- CdSn$_x$Si$_{1-x}$As$_2$ (x = 0.25) (No. 122), chemically disordered alloy: HSE06 hybrid DFT calculated SOC-corrected band gap 1.06 eV